TiN(111), with a full layer of O in the places of the next N, and H on one O in three versus methylated amorphous SiO2 (a model of SiOCH), with 2.8 Si-CH3 and 1.4 OH per nm², initial uptake of tricarbonyl(trimethylenemethane)ruthenium after the inhibitor bis(dimethylamino)dimethylsilane (100 Pa; a full layer wherever it stays), precursor at 10 Pa by transition-state theory on r2SCAN+rVV10 (no better than guessing on published processes) (remark: this method missed its lab check on sticking probabilities; first steps on ideal surfaces, not a film's selectivity; one patch of a glass that a learned potential made; the slab may have a lower form; this approach missed its lab check on selectivity; uptake on SiOCH may be too high; uptake on oxidised TiN is rough) => log10 of the uptake rate ratio, surface-oxidized TiN versus SiOCH, 250 °C 5.3